First-principles data

## LiMgPdSn [F-43m]
r2SCAN results
formation energy from the elements: -0.59 eV/atom

## Sc2AlN3 [I4/mmm]
TPSS results
remark: doubtful: it includes the strain energy of another functional's geometry
formation energy from the elements: -1.67 eV/atom